DFT results

monoclinic HfO2 in P21/c, Pd on Hf's site, charge +1, spin 1/2, about C1 symmetry, nucleus: O with 3 Hf at 2.04 to 2.18 Å, 2.72 Å from the atom with the most spin
functional: DD-PBE0 on HSE06 geometries
isotropic hyperfine parameter a for ¹⁷O: -9.59 MHz
anisotropic part b of the ¹⁷O hyperfine interaction (A∥ = a_iso + 2b): -9.65 MHz
¹⁷O quadrupole coupling constant: 1.40 MHz
integrated spin magnetization in the atom's Voronoi volume: 0.055 electrons

α-quartz GeO2 in P3121, F on O's site next to Hf on Ge's site, charge 0, spin 1/2, about C1 symmetry, nucleus: O with 2 Ge at 1.74 to 1.77 Å, 1.77 Å from the atom with the most spin, the higher in isotropic coupling's size of 2 such
functional: DFT-HSE06
remark: this charge is never the stable one
isotropic hyperfine parameter a for ¹⁷O: -67.3 MHz
anisotropic part b of the ¹⁷O hyperfine interaction (A∥ = a_iso + 2b): -23.3 MHz
¹⁷O quadrupole coupling constant: -6.71 MHz
ηQ: 0.75
integrated spin magnetization in the atom's Voronoi volume: 0.136 electrons
spin-up minus spin-down s occupation in the atom's PAW sphere: 0.008 electrons